Within rVV10, a v_Pt⁰ center (site 4 of 4) in trigonal HfPt₄Se₉Te in P3m1 (45 atoms per supercell) is found to have a near-Fermi-level density of states (DOS, window half-width ≈ 0.4 eV) of 0.374 states/eV per atom.